First-principles data

According to a mean-field microkinetic model on RPBE//rev-vdW-DF2 (worse than guessing on published processes), thermal ALD of Ru on Ru(10$\bar{1}$5) using Ru(dmbd)(CO)$_{3}$ and HCOOH (doses: 10 Pa for 2 s then 100 Pa for 10 s, with 5 s purges, dmbd: 2,3-dimethylbutadiene) (remark: this model missed its lab check; every site acts as a step edge in the model; the model has no sink for the precursor's carbon, so any that stays limits growth; self-limited growth; growth that counts as self-limited may still rise with the dose) has a net Ru growth per cycle (200 °C) of 3.0 atoms/nm², a net Ru growth per cycle (300 °C) of 2.9 atoms/nm² and a net Ru growth per cycle (400 °C) of 3.8 atoms/nm².